rVV10 gives ZrPtS4 [P2/m] (+1% uniaxial strain along [001]) a volume of 21 Å³/atom. PBEsol+DMFT gives TaCo₂Pd [Pmmn] a maximum long-time d-shell magnetic moment in the paramagnetic phase of 0.380 μ_B, a highest instantaneous on-site magnetic moment of the d electrons of 1.492 μ_B and a quasi-particle mass in units of the bare band mass of 1.585. MACE-MPA-0 (machine-learned potential) gives CsCrTe₂ [R3m] a volume of 34 Å³/atom. DFT-PBEsol predicts that Sc2SnS4 [Cmcm] has a formation enthalpy of -1.5 eV atom⁻¹.